DFT results

We ran HSE06 on r²SCAN geometries on an In atom (bonded to 5 O; 2.88 Å from the defect) at an O vacancy (charge +2; the missing O was bonded to 3 In; nearest metals In at 2.4 Å, In at 2.6 Å, In at 2.9 Å, Zn at 3.1 Å and In at 4.0 Å) in amorphous InGaZnO4 of low density (4.75 g/cm³) (remark: such values missed their lab check, which had only other elements; a learned potential made the glass) and found that its quadrupole coupling constant C_Q of ¹¹⁵In is 432 MHz.